First-principles data

We ran mBEEF on the (110) face of PtAg (P4/nmm) (5.9 Å thin film) and found that its work function is 4.88 eV.

We ran BLYP on the (100) face of ZrHgS2 (C2/c) (12.4 Å thin film) and found that its work function is 4.45 eV.

We ran r²SCAN+D3(BJ)-ATM+SOC on the (001) face of Pt4In (Imma) (6.9 Å thin film) and found that its work function is 4.65 eV.

When the (110) face of MgTaIrZn (F-43m) (17.7 Å thin film) is calculated with HISS, the work function is 4.42 eV.

We ran DFT (PBEsol) on a thin (001)-oriented layer of CaLaSi2 (roughly 13 angstroms thick, using the ordered phase's crystallographic axes) and found that its work function is 3.78 eV.

When the (0001) surface of PtNi2Cu3 (R-3m) (18.8 Å film) is calculated with DFT (PBEsol), the work function is 5.18 eV.

We ran DFT (PBEsol) on the (0001) face of PtNi2Sn4 (R-3m) (8.9 Å thin film) and found that its work function is 3.89 eV.

When the (100) surface of SrRhZn (P4/nmm) (11.2 Å film) is calculated with DFT (PBEsol), the work function is 3.06 eV.

We ran r²SCAN+D3(BJ) on the (001) face of LaZrCu (Cmcm) (12.3 Å thin film) and found that its work function is 3.46 eV.

We ran r²SCAN+rVV10 on the (001) face of Ta2NiGe (P21/m) (13.1 Å thin film) and found that its work function is 4.00 eV.

We ran hybrid DFT (HSE06) on the (100) face of Ni2AuIn (I-4m2) (5.7 Å thin film) and found that its work function is 4.52 eV.

When the (110) face of MnFe2PdNi2 (P4/mmm) (7.4 Å thin film) is calculated with DFT (PBEsol), the work function is 4.61 eV.

When the (100) face of LaSnSe (I4/mmm) (6.3 Å thin film) is calculated with DFT (PBEsol), the work function is 3.91 eV.

We ran DFT (LDA) on the (10-11) face of Ti2Se3 (R-3c) (10.3 Å thin film) and found that its work function is 5.19 eV.

When the (11-20) surface of Mg2PdAl (P63/mmc) (10.9 Å film) is calculated with vdW-DF-C09, the work function is 3.90 eV.

We ran PBEsol+D4 on the (100) face of UBiTe (P4/nmm) (8.7 Å thin film) and found that its work function is 4.01 eV.